Computed values

At the r²SCAN level, scheelite SrWO4 (I41/a) (-4.5% biaxial strain in the (001) plane) shows an electron effective mass of 4.22 electron masses.

According to rVV10, β-MgCl2 (P-3m1) (+1% biaxial strain in the (0001) plane) has an electron effective mass of 0.36 electron masses.

According to GFN1-xTB (tight binding), W3MoSe8 (No. 44) (under biaxial strain of -0.5% in the (001) plane) (remark: doubtful) has an electron effective mass of 0.67 electron masses.

According to mBJ, YGa2N3 (No. 15) has an electron effective mass of 0.24 electron masses.

According to GLLB-SC, Li2GeTeO6 (No. 146) (under biaxial strain of -0.5% in the (11-20) plane) has an electron effective mass of 0.55 electron masses.

At the rSCAN level, Y3Al2BN6 (P3m1) shows an electron effective mass of 0.27 electron masses.

According to GLLB-SC, YScTa2O8 (No. 3) (under biaxial strain of -0.8% in the (001) plane) (remark: doubtful) has an electron effective mass of 1.93 electron masses.

At the GGA-PBEsol level, KAg2PS4 (No. 121) (pressure: 2 GPa) shows an electron effective mass of 0.23 electron masses.